{"compound": "isolated slab with 12 metal-atom layers built from bulk ferroelectric Pca21 ZrO₂ in the (101) orientation", "system": "1 O²⁻ relocated to the positive face from the negative face for every 74 Å², 1 by 2 surface cell, polar direction parallel to c", "method": "r²SCAN+rVV10", "remark": "not checked against measurements", "surface stress f along the 5.06 Å cell axis (f > 0 for tension) [N/m]": -1.07, "surface stress τ transverse to the 5.06 Å unit-cell edge (τ > 0 tensile) [N/m]": 4.00, "magnitude of the surface shear stress along the 5.06 Å cell edge [N/m]": 0.61}
{"compound": "isolated slab with 2 metal-atom layers built from bulk ferroelectric Pca21 Hf₀.₅Zr₀.₅O₂ in the (010) orientation", "system": "P ∥ c, alt. Hf/Zr planes, O swapped for 2 F on both sides, 2× per side per 27 Å²", "method": "r²SCAN+rVV10", "remark": "not checked against measurements; it may have no barrier to the lower form; only metastable", "surface stress f along the 5.06 Å cell axis (f > 0 for tension) [N/m]": -0.68, "surface stress τ transverse to the 5.06 Å unit-cell edge (τ > 0 tensile) [N/m]": 0.12, "magnitude of the surface shear stress along the 5.06 Å cell edge [N/m]": 0.10}